Simulation summary

| compound | symmetry | measured | theory | remark | formation energy [eV/atom] |
|---|---|---|---|---|---|
| potassium telluride (K2Te) | Fm-3m, cubic | - | PBE0 | - | -1.2 |
| BaTe4O9 | C2/c, monoclinic | - | HSE06 hybrid DFT | - | -1.3 |
| scheelite-type calcium molybdate | I4_1/a, tetragonal | formation enthalpy -1546 kJ/mol, or -2.6705 eV/atom (tetragonal, 298 K) | GGA-PBEsol | - | -2.6 |
| FeB-type HfSi | Pnma | formation enthalpy -34 kcal/mol, or -0.737 eV/atom (298 K, listed as formation energy) | BEEF-vdW, with its ensemble's spread | - | -0.8 |
| InGaO3 II | - | - | HSEsol | - | -1.9 |
| mercurous chloride (HgCl) | I4/mmm, tetragonal | formation enthalpy -0.68721 eV/atom (298 K) | BEEF-vdW | - | -0.6 |
| Ba2YInSe5 | Cmc2_1, orthorhombic | - | GGA-PBEsol | - | -1.7 |
| Ba6Ge25 clathrate | - | - | BLYP | - | -0.3 |
| IrO2 | P42/mnm | formation enthalpy -240.16 kJ/mol, or -0.8297 eV/atom (298 K) | RPBE | - | -0.6 |
| Fe2BP3O12 | P6_3/m, hexagonal | - | LAK | - | -2.3 |
| Ba6SbB3S12 | P2_1/c, monoclinic | - | HSE06 hybrid DFT | - | -1.6 |
| Pb3(B3O7)(NO3) | Pnma, orthorhombic | - | revPBE | it relaxed far from the starting structure | -1.5 |